Computed values

compound	space group	functional	result
monoclinic BaAu₂GeSe₂S₂	C2, #5	r2SCAN+rVV10	Ge 4p orbital occupancy per atom 2.2; Se 4p orbital occupancy per atom 4.7; centre of gravity of the occupied Se 4p states with respect to the top of the valence band -3.35 eV; S 3p orbital occupancy per atom 4.8; centre of gravity of the occupied S 3p states with respect to the top of the valence band -3.62 eV
AsTe3	Cmmm	r2SCAN+rVV10	Te 5p orbital occupancy per atom 4.0; DOS-weighted average of E − EF over occupied Te 5p states -3.51 eV
Mn3GeC	Pm-3m	r2SCAN	Mn 3d orbital occupancy per atom 5.6; DOS-weighted average of E − EF over occupied Mn 3d states -2.93 eV; Ge 4s orbital occupancy per atom 1.6; DOS-weighted average of E − EF over occupied Ge 4s states -9.28 eV; Ge 4p orbital occupancy per atom 3.3; DOS-weighted average of E − EF over occupied Ge 4p states -3.69 eV
SrLa(BO3)2	C2/c	r2SCAN	O 2p orbital occupancy per atom 4.9; DOS-weighted average of E − EF over occupied O 2p states -2.50 eV
orthorhombic Sr₂Ni₃Ge₂	Pmma, #51	r2SCAN	Ni 3d orbital occupancy per atom 9.0; DOS-weighted average of E − EF over occupied Ni 3d states -1.78 eV; Ge 4s orbital occupancy per atom 1.6; DOS-weighted average of E − EF over occupied Ge 4s states -8.93 eV; Ge 4p orbital occupancy per atom 3.6; DOS-weighted average of E − EF over occupied Ge 4p states -2.90 eV
rhombohedral La₃Rh₈Pt	R3̄m, #166	r2SCAN	Pt 5d orbital occupancy per atom 8.9; DOS-weighted average of E − EF over occupied Pt 5d states -3.36 eV
tetragonal Y₂Pt₃AuGa₄	P4̄m2, #115	r2SCAN	Ga 4s orbital occupancy per atom 1.2; DOS-weighted average of E − EF over occupied Ga 4s states -7.09 eV; Ga 4p orbital occupancy per atom 2.3; DOS-weighted average of E − EF over occupied Ga 4p states -3.50 eV
monoclinic HgZr(AsO₄)₂	C2/m, #12	r2SCAN	As 4p orbital occupancy per atom 1.1; centre of gravity of the occupied As 4p states with respect to the top of the valence band -4.66 eV; O 2p orbital occupancy per atom 5.0; centre of gravity of the occupied O 2p states with respect to the top of the valence band -2.37 eV
triclinic C₁₆H₂₀N₂O₈	P1̄, #2	r2SCAN+rVV10	C 2p orbital occupancy per atom 2.6; centre of gravity of the occupied C 2p states with respect to the top of the valence band -5.70 eV; H 1s orbital occupancy per atom 0.5; centre of gravity of the occupied H 1s states with respect to the top of the valence band -6.73 eV; O 2p orbital occupancy per atom 4.6; centre of gravity of the occupied O 2p states with respect to the top of the valence band -5.34 eV
LaCu3Cr4O12	Im-3	r2SCAN+U	La 5d orbital occupancy per atom 1.2; centre of gravity of the occupied La 5d states with respect to the top of the valence band -3.86 eV; La 4f orbital occupancy per atom 0.2; centre of gravity of the occupied La 4f states with respect to the top of the valence band -2.66 eV; Cu 3d orbital occupancy per atom 9.1; centre of gravity of the occupied Cu 3d states with respect to the top of the valence band -4.12 eV
orthorhombic BaOs₂Si₂	Fddd, #70	r2SCAN	Ba 5p orbital occupancy per atom 6.0; DOS-weighted average of E − EF over occupied Ba 5p states -13.10 eV; Os 5d orbital occupancy per atom 7.4; DOS-weighted average of E − EF over occupied Os 5d states -2.45 eV; Si 3p orbital occupancy per atom 2.9; DOS-weighted average of E − EF over occupied Si 3p states -3.43 eV
monoclinic RbBaHgBr₅	C2/c, #15	r2SCAN+rVV10	Br 4p orbital occupancy per atom 5.7; centre of gravity of the occupied Br 4p states with respect to the top of the valence band -0.91 eV
orthorhombic PdAu₁₄Sb	Amm2, #38	r2SCAN	Sb 5p orbital occupancy per atom 3.4; DOS-weighted average of E − EF over occupied Sb 5p states -4.59 eV
tetragonal VMn₃Ir₁₂	P4/mmm, #123	r2SCAN	V 3d orbital occupancy per atom 3.8; DOS-weighted average of E − EF over occupied V 3d states -2.63 eV; Mn 3d orbital occupancy per atom 5.6; DOS-weighted average of E − EF over occupied Mn 3d states -2.85 eV; Ir 5d orbital occupancy per atom 7.9; DOS-weighted average of E − EF over occupied Ir 5d states -3.54 eV
tetragonal Ba₂Ag₃ZnSn₄	P4̄m2, #115	r2SCAN	Ba 5p orbital occupancy per atom 6.0; DOS-weighted average of E − EF over occupied Ba 5p states -13.68 eV; Ag 4d orbital occupancy per atom 9.8; DOS-weighted average of E − EF over occupied Ag 4d states -5.06 eV; Zn 3d orbital occupancy per atom 10; DOS-weighted average of E − EF over occupied Zn 3d states -7.32 eV
triclinic C₁₂H₁₀N₂S₆	P1̄, #2	r2SCAN+rVV10	S 3p orbital occupancy per atom 3.8; centre of gravity of the occupied S 3p states with respect to the top of the valence band -4.68 eV